DFT results

trigonal AlInMgN4Ti in P3m1 was studied in PET-OMAD-S (machine-learned potential), where its aggregate shear-wave velocity VS equals 3.789 km/s and its Debye temperature (elastic) equals 552.0 K.
Within DFT-PBE, Nb_Hf (site 3 of 3) in rhombohedral hafnium aluminum carbide (Hf5Al2C3) in R-3m (20% Nb) is found to have a DOS within ~0.4 eV of EF of 0.306 states/eV per atom.
Sb4SeSTe4 in Pm was studied in optB88-vdW, where its mean atomic volume equals 32.6 Å³/atom.
monoclinic ordered Y3Sc0.5Ga0.5N4 in C2/m was studied in DFT-PBEsol, where its formation energy per atom equals -1.59 eV/atom.